Calculations on the (001) face of ZrCu2SSeTe (C2/m, monoclinic) (7.0 Å film) with HSEsol yield a VBM depth below vacuum of 4.7 eV. Calculations on the (11-20) surface of LiO (P-6m2) (4.7 Å film) with r²SCAN yield a VBM depth below vacuum of 4.0 eV.